amorphous Al2O3 surface at a coverage of 7.2 OH per nm², I atom (bonded to Si; accepting an H bond from O; one of 3 alike) of intact adsorbed SiI4, coverage = 0.90/nm2 / r2SCAN+rVV10 (remark: one small patch, and a learned potential made the glass; the surface is metastable, as it has a lower form; at best metastable, as a reacted form is lower) / I-Si bond distance: 2.54 Å / hydrogen-bond distance to the H of the donor O–H group: 2.76 Å / vertical offset Δz from the highest non-H atom of the pre-adsorption surface: 1.0 Å
clean NiAl(110), I atom (bonded to Si, and to Ni of the surface) of intact adsorbed SiI4, coverage = 1.08/nm2 / r2SCAN+rVV10 (remark: at best metastable, as a reacted form is lower) / I-Si bond distance: 2.58 Å / r(I_ads–Ni_surf): 2.66 Å / vertical offset Δz from the highest non-H atom of the pre-adsorption surface: 2.5 Å